Calculated properties

rev-vdW-DF2 gives the reaction CH2C(C)CH* → CH2CC* + CH* on Al-terminated D0₂₃-ZrAl3(110) a C···C distance in the TS, breaking bond of 2.09 Å, an imaginary frequency of the transition state (magnitude, rigid slab) of 376 cm^-1, a net Bader charge of the adsorbate at the transition state of -3.28 e and a zero-point energy contribution to the forward activation barrier of -0.07 eV.
rev-vdW-DF2 gives the reaction CHC* → CH* + C* on Ru/Si-terminated CsCl-type RuSi(110) precovered with 14.4 Si per nm² (0.97 nm² cell) (remark: the surface itself rearranges) a C···C distance in the TS, breaking bond of 2.28 Å, an imaginary frequency of the transition state (magnitude, rigid slab) of 249 cm^-1, a net Bader charge of the adsorbate at the transition state of -3.56 e and a zero-point energy contribution to the forward activation barrier of -0.09 eV.
rev-vdW-DF2 gives CHCHCHCHCCHCH* → CHCHCCHCH* + C2H2* on Rh(100) a C···C distance in the TS, breaking bond of 1.90 Å, an imaginary frequency of the transition state (magnitude, rigid slab) of 546 cm^-1, a net Bader charge of the adsorbate at the transition state of -0.78 e and a zero-point energy contribution to the forward activation barrier of -0.11 eV.